| Crystal | Space group | Case | Method | Result |
|---|---|---|---|---|
| CoNiCu₃ | Imm2 | at 5 GPa | GGA-PBEsol | largest Co–ligand distance in the first coordination shell 2.495 Å; volumetric change -2.469 % |
| Sc2TaCo | Imm2 | +2% biaxial strain in the (010) plane | r²SCAN | largest Co–ligand distance in the first coordination shell 2.867 Å; perpendicular strain ε⊥ along the (010) normal -0.969 % |